At the r2SCAN meta-GGA level, the asymmetric 51.7° grain boundary (6 -8 5)/(2 0 -1) (Σ25) in fcc Rh shows an excess volume per unit area of 0.31 Å and a nearest-neighbour Rh–Rh spacing (minimum) of 2.37 Å.
At the r2SCAN+rVV10 level, the reaction SiCl3* + H* → SiCl2* + HCl(g) (elimination from an adsorbed fragment; the group's Cl leaves with the other site's H, and its Si atom bonds to that site) at two bonded surface atoms (Si-SiCl3 and Si-H) on otherwise H-covered Si(110) (1.25 nm² cell) (remark: not checked against measurements) shows a ΔE$_{rxn}$ (to separated products) of 2.48 eV, a reaction energy (to the adsorbed products, before desorption) of 2.30 eV and an E$_{des}$ of the gas-phase product of 0.18 eV.
According to rev-vdW-DF2, 2L PtSe$_{2}$ with antiparallel AbC-AcB stacking order (bottom-up stacking notation, uppercase anions) (remark: not checked against measurements) has a VBM relative to the vacuum level above of -5.239 eV and an E$_{CBM}$ − E$_{vac}$ (top side) of -4.739 eV.
According to ωB97M-V//ωB97X-D3(BJ), the gas-phase dissociation CF3CH=CHF⁺ → CF3CHCH⁺ + F (parent molecule: (E)-1,3,3,3-tetrafluoropropene) (remark: not checked against measurements) has an energy of dissociation at 0 K of 3.84 eV.
According to ωB97X-D3(BJ), gaseous AlBr3(NHMe2)⁺ (doublet, cation of: tribromo(dimethylamine)aluminium) has a net Hirshfeld charge on the Al atom of 0.41 e, a least positive bromine partial atomic charge (Hirshfeld) of -0.09 e, a most positive Hirshfeld charge on a single Br atom of 0.10 e, a Hirshfeld charge on the dimethylamine ligand of 0.48 e, a Hirshfeld ρ$_{s}$(Al) of 0.01 and a minimum Br atomic spin population (Hirshfeld) of 0.00.
At the r2SCAN meta-GGA level, interstitial H (charge 0; as H on metal; nearest metals Zn at 1.7 Å, Zn at 1.7 Å, In at 2.8 Å, Zn at 3.0 Å and In at 3.0 Å) in amorphous indium zinc oxide with an atomic In:Zn ratio of 1:5 (remark: not checked against measurements; a learned potential made the glass; the structure isn't a minimum in HSE06; this form is never the stable one in HSE06) shows an rms width of the whole ESR spectrum from In, Ga and H hyperfine coupling of 8.6 mT, a square root of the second central moment of the full EPR spectrum due to In, Ga and H hyperfine interactions without the nucleus contributing most of 7.2 mT and an unpaired-spin participation ratio relative to the cell size (about 150 atoms) of 0.102.
According to rev-vdW-DF2, the reaction Ti(CH3CH(CH3)O)(NH3)* → Ti(CH3CH(CH3)O)(NH2)* + H* on N/Ti-terminated TiN(100) (remark: the barrier may be too low, as DFT didn't follow the whole path) has a N–H distance in the transition state, breaking bond of 1.31 Å, a magnitude of the imaginary frequency at the transition state in the rigid-slab approximation of 1148 1/cm, a Q$_{ads}$^TS (Bader, net) of 0.21 e and an E$_{ZPE}$(TS) − E$_{ZPE}$(IS) of -0.15 eV.
According to transition-state theory on HSE06-D3(BJ)//r2SCAN+rVV10, tricarbonyl(trimethylenemethane)ruthenium adsorbed on a full inhibitor layer of trimethoxy(propyl)silane (bound by Si(nPr)(OMe)3 + H* → SiC5H13O2* + CH4O; 2.0 per nm²) on amorphous WO3 with 4.1 OH per nm² (a model of tungsten's native oxide) (1.46 nm² cell, gas at 10 Pa) (remark: not checked against measurements; one patch of a glass that a learned potential made; with estimated vibrations) has a log10 of the equilibrium site occupancy (fraction of sites) by the intact molecule at 250 °C, neglecting reactions of -8.9.
According to scalar-relativistic r2SCAN, a pair of neutral B and Ca atoms in vacuum (lowest state found, classical two-body scattering using the repulsive portion of V(R), COM collision energy) (remark: not checked against measurements) has a cross section for momentum transfer at an energy of 100 eV of 1.99 Å², a cross section for momentum transfer at an energy of 300 eV of 1.04 Å², a cross section for momentum transfer at an energy of 1000 eV of 0.409 Å² and a cross section for momentum transfer at an energy of 3000 eV of 0.155 Å².
At the rev-vdW-DF2 level, adsorbed SiH$_{2}$CH$_{3}$ on W(110) shows an adsorbate net charge from Bader charge analysis of -0.44 e, an adsorbate-induced work function change, one adsorbate per 1.14 nm² of -0.42 eV and a highest harmonic wavenumber of the adsorbate of 3035 1/cm.
At the r2SCAN-D4/SMD//B3LYP-D4 level, the formation of CH$_{3}$COOH and GeH$_{2}$(OH)(OSnH$_{3}$) from CH$_{3}$C(O)OOH and GeH$_{2}$(OH)(SnH$_{3}$) in aqueous solution (undissociated solutes at 1 mol L⁻¹ in pure water, no explicit solvent molecules) (remark: checked against only a few measurements) shows a Δ$_{r}$G(25 °C) of -348.7 kJ mol⁻¹.
At the DD-PBE0 on HSE06 geometries level, a native N interstitial (N$_{i}$) in beta-Si$_{3}$N$_{4}$ (charge 0, spin 1/2, about Cs symmetry, nucleus: Si with 4 N at 1.72 to 1.74 Å, 4.25 Å from the atom with the most spin, mean of 2 alike) shows a spin density integrated over the atom's Voronoi cell of 0.003 electrons.
According to PBEsol on rescaled r2SCAN geometries (VASP), S on As's site at the extrinsic stacking fault on (111) in GaAs [F-43m] (charge +1) (remark: not checked against measurements; uncertain by about 0.005 eV from the potential step across the fault) has a dopant segregation energy at the site closest to the fault plane, taken from the side of the polar fault with the lower dopant energy, negative values meaning segregation is favored of -0.001 eV and a dopant segregation energy at the most favorable site near the fault, taken from the side of the polar fault with the lower dopant energy, negative values meaning segregation is favored of -0.021 eV.
According to HSE06 ΔSCF on r2SCAN+rVV10 geometries, a C atom (bonded to 3 H and Ga; C-Ga 1.99 Å) of intact adsorbed GaMe3 on bare monoclinic HfO2(-111) (coverage 0.76 per nm²) (remark: its lab check passed, but had no case like this) has a C 1s core ionization energy (relative to the vacuum level of the surface with no adsorbate, calibrated using one experimental peak) of 288.58 eV.
At the r2SCAN+rVV10 level, the band of the O-H stretch of hydrogen-bonded OH bonded to Hf and Si (one mode per cell) at the reacting site before the step O-HfCl3* + NH3 → O-HfCl2(NH2)* + HCl (earlier: HfCl4 binds at O-H and loses Cl as HCl) on α-cristobalite SiO2(101) with 4.9 single silanols per nm² (1.6 nm² cell) shows a mean internuclear distance r of the bonds taking part in the stretch of 0.978 Å, a bond-projected interatomic force constant in Cartesian coordinates of 42.9 eV/Å² and a hydrogen-bonded H···O separation of 2.15 Å.
According to r2SCAN + Landauer transport, the CsCl-type IrAl(110) / about 10 Å of melt-quenched TaN / CsCl-type IrAl(110) junction (lowest-E of 3 small models, layers in order from the bottom up, parallel close-packed rows) (remark: this method missed its lab check on sharp joins of pure metals; a learned potential made the glass) has an AR of 16.8 fΩ m², an average probability of electron reflection of 83.9 % and a Landauer conductance per unit area of 0.04986 ×10¹⁵ S/m².
According to scalar-relativistic r2SCAN, a pair of neutral Ti and Y atoms in vacuum (lowest electronic state found, positive when Y carries the partial positive charge) has an electric dipole moment at an internuclear distance of 2 Å of 0.54 D and an electric dipole moment at an internuclear distance of 2.2 Å of -0.55 D.
At the scalar-relativistic PBE0 level, an isolated pair of neutral Ti and Br atoms (lowest electronic state found, head-on collision, by centre-of-mass energy) (remark: not checked against measurements) shows a distance of closest approach at 1 eV of 1.768 Å, a distance of closest approach at 3 eV of 1.696 Å, a distance of closest approach at 10 eV of 1.539 Å, a distance of closest approach at 30 eV of 1.324 Å, a distance of closest approach at 100 eV of 1.042 Å and a distance of closest approach at 300 eV of 0.794 Å.
According to transition-state theory on r2SCAN+rVV10, a Ru adatom on a pseudomorphic monolayer of Au on Ru(0001) (remark: not checked against measurements; the added element's arrangement is assumed; only a scale, as the barrier is under 3 kT) has a surface-diffusion hop rate per path, lowest-barrier direction, 25 °C of 4.5e+11 s⁻¹, a surface-diffusion hop rate per path, lowest-barrier direction, 100 °C of 6.3e+11 s⁻¹, a surface-diffusion hop rate per path, lowest-barrier direction, 250 °C of 9.2e+11 s⁻¹ and a surface-diffusion hop rate per path, lowest-barrier direction, 400 °C of 1.1e+12 s⁻¹.
At the RPBE//rev-vdW-DF2 level, the reaction CH2CH(O)CHC* → CHCH(O)CHC* + H* on Ir(111) shows an activation energy from the adsorbed reactant of 0.84 eV.
At the r2SCAN meta-GGA level, N on O's site in Cu2O [Pn-3m] (remark: this charge state isn't settled) shows a nitrogen Bader net charge at a total defect charge of +1 of -1.20 e.
According to r2SCAN meta-GGA, Hf$_{0.5}$Zr$_{0.5}$O$_{2}$ (Pbcn, SG 60) with titanium at 6.25% of cation sites (0% biaxial strain relative to the polar phase's (001) plane, lowest-energy orientation for this phase, one Hf$_{15}$Zr$_{15}$Ti$_{2}$O$_{64}$ SQS cell) (remark: not checked against measurements) has a theoretical band gap E$_{g}$ (counting any defect levels) of 3.76 eV.
At the transition-state theory on optB88-vdW//r2SCAN+rVV10 level, the reaction O-H* + Ru(EtCp)2 → O-Ru(EtCp)* + EtCpH (Ru(EtCp)2 = bis(ethylcyclopentadienyl)ruthenium) at a full inhibitor layer of (dimethylamino)trimethylsilane (bound by SiMe3(NMe2) + H* → SiC3H9* + C2H7N; 3.0 per nm²) on monoclinic ZrO$_{2}$($\bar{1}$11), hydroxylated (4.5 bridging OH per nm²) (1.33 nm² surface unit cell, gas-phase pressure of 10 Pa) (remark: not checked against measurements; from a constrained structure, not a true saddle; the final products' energy is unknown; with estimated vibrations) shows a lg(r$_{net}$ / s⁻¹) per site, competing pathways excluded, T = 150 °C of -63.2, a lg(r$_{net}$ / s⁻¹) per site, competing pathways excluded, T = 250 °C of -51.5 and a lg(r$_{net}$ / s⁻¹) per site, competing pathways excluded, T = 350 °C of -43.5.
At the r2SCAN meta-GGA level, an O vacancy holding one H in amorphous Ga-Zn oxide (Ga:Zn = 1:5) (total charge -1, r(H–Zn)₁ = 1.56 Å, r(H–Zn)₂ = 1.74 Å, r(H···O) = 2.72 Å to the nearest O) (remark: a learned potential made the glass; this method's wavenumbers just missed their lab check) shows a highest harmonic wavenumber of H of 1776 1/cm and a net Bader charge of H of -0.41 e.